Computed values

Formula, Symmetry, Theory, Result
TiMo5Ga2, P-4m2, r2SCAN meta-GGA, average QTAIM atomic volume of Ti 9.9 Å^3; average QTAIM atomic volume of Mo 16.4 Å^3; average QTAIM atomic volume of Ga 14.6 Å^3
Cs₅As₂Br₁₂, R-3m, r2SCAN+rVV10, mean atoms-in-molecules (AIM) charge on Cs 0.85 e; mean atoms-in-molecules (AIM) charge on As 1.07 e; mean atoms-in-molecules (AIM) charge on Br -0.53 e
Zn2CrF6, P21/c, r2SCAN+U, bulk modulus B0 59 GPa
ScHfN₂, R-3m, r2SCAN meta-GGA, wavelength of the reflectance dip 470 nm; minimum reflectance of the dip 1 %
Fr₃ZnBr₅, I4/mcm, r2SCAN+rVV10, energy above the convex hull 2 meV/atom; calculated density 5.30 g/cm^3; formation energy with SOC -1.722 eV/atom
NiPdGe2, Pmc21, r2SCAN meta-GGA, R at λ = 450 nm 53 %; R at λ = 550 nm 56 %; R at λ = 633 nm 56 %; R at λ = 650 nm 56 %
Tl₆SnBr₈, R-3, r2SCAN+rVV10, energy above the convex hull 35 meV/atom; atomization energy per atom 2.87 eV/atom; calculated density 6.31 g/cm^3; formation energy with SOC -0.832 eV/atom
NiCr₂S₄, C2/m, r2SCAN meta-GGA, volume per atom 16.1 Å³/atom